DFT results

[r²SCAN] cubic gallium arsenide (GaAs) [F-43m, #216], germanium on the gallium sublattice at the Ga-core 90° Shockley partial dislocation, Burgers vector 1/6⟨112⟩, line along ⟨110⟩, glide plane (111), core structure: glide set, with the double-period reconstruction, one defect per 16.0 Å of line: dNN(Ge), bulk, q = +1 = 2.46 Å, Löwdin charge of Ge in the bulk, charge state +1 = 0.25 e